The (11-20) surface of BaLa2Co (R3m) (4.1 Å film) was studied in HSEsol (remark: doubtful: it includes the strain energy of another functional's geometry), where its γ_surf equals 0.5 J/m2. Within r²SCAN, the (10-10) surface of YSeF (P63/mmc) (3.5 Å film) is found to have a γ_surf of 0.7 J/m2. Within WC, the (101) face of Sr4Mg5La (P4/mmm) (12.0 Å thick) (remark: doubtful: it includes the strain energy of another functional's geometry) is found to have a γ_surf of 0.9 J/m2. Within r²SCAN, the (11-20) face of SrSn2As2 (R-3m) (4.2 Å thick) is found to have a γ_surf of 0.5 J/m2. Within r²SCAN, the (110) surface of TiVMoCo (F-43m) (6.3 Å film) is found to have a γ_surf of 2.8 J/m2. The (010) face of Sr2FeTaO6 (P21/c) (11.2 Å thick) was studied in MACE-MPA-0 (machine-learned potential) (remark: not the ground state), where its γ_surf equals 1.1 J/m2. Within optPBE-vdW, the (110) surface of Pb3Sn2SeTe4 (I4/mmm) (12.6 Å film) (remark: doubtful: it includes the strain energy of another functional's geometry) is found to have a γ_surf of 0.3 J/m2. Within PBEsol, the (110) surface of Ca5Au4Ge (P4/mmm) (5.0 Å film) is found to have a γ_surf of 0.7 J/m2.